Calculated properties

Crystal, Symmetry, Theory, Result
C2HgN2O2, C2/m, r2SCAN+D3(BJ), formation energy -0.32 eV per atom
La6SiPb2, Amm2, PBEsol, volume 30.9 Å³ per atom